| formula | system | functional | remark | avg. bond length (stretching bonds) [Å] |
|---|---|---|---|---|
| α-cristobalite SiO2(101) slab bearing 4.9 single silanols (≡Si-OH) per square nanometer of surface | band of the Zr-O stretch of OH bonded to Hf and Zr (mixed with the Hf-O stretch of O bonded to Hf and Zr; one mode per cell) at the reacting site after the step Zr-O-H* + Hf(NMe2)4 → Zr-O-Hf(NMe2)3* + HNMe2 (earlier: ZrCl4 binds at O-H and loses Cl as HCl, then H2O replaces the grafted group's Cl with OH, releasing HCl (three times)), cell area 1.6 nm² | rev-vdW-DF2 | the product may have lower forms | 2.066 |